DFT results

crystal & space group & case & theory & remark & result \\
\hline
FeNi₇Pd₂ & P2/m, #10 & point defect Co_Pd, 1 in 6 & HSE06 & doubtful: the cells may be in different spin or electronic states, so their differences needn't come from the stated change & total spin magnetic moment of the cell 31.7 μ_B \\
FrPbSb & C2/m & (010) surface, 9.2 Å film & r2SCAN & - & mean density of states in a window of roughly ±0.2 eV centred on E_F 0.231 states/eV per atom \\
Ag₃Mg₄Pd₂ & P-3m1, #164 & point defect Cd_Mg (next to 7 Ag, 4 Mg and 3 Pd), 1 in 16 & PBEsol & - & substitution energy E_sub 0.3 eV \\
scheelite-type lutetium vanadate & - & - & r2SCAN & doubtful: it includes the strain energy of another functional's geometry & E_f -3.3 eV atom⁻¹ \\